Crystal & Space group & Method & Lightness (L*) & a* coordinate in CIELAB color space & CIE 1976 b* coordinate & Chroma (C*$_{ab}$) \\
\hline
Ga$_{8}$PtLa$_{2}$ & P4/mmm & DFT-r2SCAN & 86 & -3 & 0.00 & 3 \\
InZr$_{2}$HfB & P4/mmm & DFT-r2SCAN & 76 & 3 & -11 & 12 \\
LaAg2Zn & Fm-3m & DFT-r2SCAN & 83 & -2 & 23 & 23 \\
Cu$_{2}$Ir$_{3}$Sr & P6/mmm & DFT-r2SCAN & 84 & 0.00 & 1 & 1 \\
CuRuHfSc & P4mm & DFT-r2SCAN & 74 & 1 & 3 & 3 \\
V & P63/mmc & DFT-r2SCAN & 83 & 2 & 7 & 7 \\
InCo$_{4}$Nb & F$\bar{4}$3m & DFT-r2SCAN & 79 & 4 & -2 & 5 \\
Sn$_{2}$Pd$_{4}$CaBa & P$\bar{6}$m2 & DFT-r2SCAN & 73 & 4 & 12 & 12 \\
Sc8P3Te3S & R-3m & DFT-r2SCAN & 64 & 1 & 1 & 1 \\
Co2Al2Si & P-3m1 & DFT-r2SCAN & 70 & -1 & 10 & 10 \\
Zn$_{9}$Rh$_{2}$Ca$_{3}$ & Immm & DFT-r2SCAN & 85 & -2 & 9 & 9 \\
SnSc$_{8}$S$_{4}$ & I4/m & DFT-r2SCAN & 72 & 0.00 & 6 & 6 \\